When Cr₄AlSnC₂ (P-6m2) (+1.2% biaxial strain in the (0001) plane) is calculated with PBEsol, the D(E) averaged from about 0.2 eV below to about 0.2 eV above E_F is 0.974 states/eV per atom, the spin polarisation near the Fermi level is -6.11 %, the maximum local spin moment is 0.593 Bohr magnetons, the strain energy E_s is 3.670 meV/atom and the average of the two in-plane principal stresses (tension taken as positive) is 4.043 GPa.

When CuCdS₂ (P-4m2) (at 4 GPa) is calculated with PBE, the D(E) averaged from about 0.2 eV below to about 0.2 eV above E_F is 0.734 states/eV per atom and the mean carrier speed at the Fermi energy is 3.146 10⁵ m/s.

When cubic chromium mononitride (-3% uniaxial strain along [111], other dimensions held) is calculated with r2SCAN (remark: not the ground state; doubtful: the average over energy may be far from the value at the Fermi level itself, and can even change the other way), the D(E) averaged from about 0.2 eV below to about 0.2 eV above E_F is 0.451 states/eV per atom.

When Ga₃Te₂S (I4/mmm) (at 3 GPa) is calculated with LDA, the D(E) averaged from about 0.2 eV below to about 0.2 eV above E_F is 0.418 states/eV per atom.